## rhombohedral AlCuC$_2$O$_6$ (R$\bar{3}$, #148), under biaxial strain of +0.75% in the (0001) plane
PBEsol results
V/N: 9 Å^3/atom

## Mo2Se2TeS, sheet
PBE results
unit-cell parameter a: 6.599 Å
b-axis lattice constant: 6.843 Å
mean distance to the closest neighbouring atom: 2.551 Å
vertical distance between the top and bottom atoms: 3.789 Å
shortest Te–X distance (X in the first shell): 2.783 Å
longest Te bond length in the first coordination shell: 2.806 Å

## ZrSn3S8 (R-3m), +0.8% uniaxial strain along [0001]
PBE results
unit-cell parameter a: 7.459 Å
unit cell dimension c: 18.39 Å
volumetric mass density: 3.956 g/cc
mean distance to the closest neighbouring atom: 2.602 Å
shortest S–X distance (X in the first shell): 2.596 Å
longest S bond length in the first coordination shell: 2.608 Å

## trigonal MoNb$_2$ (P$\bar{3}$m1, #164)
PET-OMAD-S (machine-learned potential) results
formation energy from the elements: -0.1 eV atom⁻¹

## cubic AuMn (Pm$\bar{3}$m, #221), lattice fixed to that of MnHg
LDA results
density of electronic states g(E) within roughly 0.4 eV on either side of the Fermi level: 0.647 states/eV per atom
largest local magnetic moment (spin contribution): 3.841 μB
experimental value: unstrained AuMn (body-centred tetragonal, c/a < 1, P4/mmm): ordered moment 4.2 μB (for Mn)

## orthorhombic HfGeO$_4$ (Pnc2, #30)
PBE0@PBE results
calculated minimum vertical band gap: 5.489 eV

## Ge3SiO8 (P2), +1.5% uniaxial strain along [100]
rigid-ion Morse (force field) results
V/N: 9 Å^3/atom

## tetragonal MnCoSr$_2$O$_5$ (P4/mmm, #123), +2.4% strain applied along the [001] axis
PBE results
V/N: 13 Å^3/atom